Simulation summary

Within GGA-PBEsol, trigonal AlBP2 (P3m1) (+2% biaxial strain in the (0001) plane) is found to have a V/N of 16.3 A^3/atom.
rhombohedral Nb3TaCN3 (R3m) was studied in MS2 (remark: doubtful: it includes the strain energy of another functional's geometry), where its formation energy per atom equals -0.94 eV/atom.
tetragonal SnMg2SiP4 (I-4) was studied in SevenNet-0 (machine-learned potential), where its formation energy per atom equals -0.38 eV/atom.
Within Stillinger-Weber (force field), monoclinic ZnCd3SSe3 (Cm) (+1% biaxial strain in the (001) plane) is found to have a V/N of 25.9 A^3/atom.
Ge2SiN4 (Fd-3m) was studied in MACE-MPA-0 (machine-learned potential), where its formation energy per atom equals -0.26 eV/atom.
Within r²SCAN, rhombohedral ZrHf2Ge2O10 (R3m) is found to have a formation energy per atom of -2.69 eV/atom.
monoclinic Sc4YN5 (C2/m) was studied in DFT-LDA, where its V/N equals 11.6 A^3/atom.
Within PET-OMat-S (machine-learned potential), hexagonal Ga3Mn5 (P6_3/mcm) is found to have a V/N of 14.0 A^3/atom.
Within GGA-PBEsol, monoclinic CuCoFe2 (P2/m) (+3.6% biaxial strain in the (001) plane, other dimensions held) is found to have an electronic DOS in a window of about ±0.2 eV centered on the Fermi energy of 0.967 states/eV per atom, an average vF of 2.747 10⁵ m/s, a degree of spin polarisation around EF of -61.68 % and a maximum local spin moment of 2.636 μB.
rhombohedral Cd4S3Se (R-3m) was studied in GGA-PBEsol (remark: doubtful), where its electronic DOS in a window of about ±0.2 eV centered on the Fermi energy equals 0.092 states/eV per atom.
trigonal ZnMgO2 (P3m1) (+1.6% uniaxial strain along [0001]) was studied in GGA-PBE (remark: without LO-TO splitting), where its maximum zone-center phonon frequency (no LO-TO splitting) equals 513 cm-1.
orthorhombic NiCoFe (Imm2) (+1% uniaxial strain along [100]) was studied in MACE-MPA-0 (machine-learned potential), where its V/N equals 11.3 A^3/atom.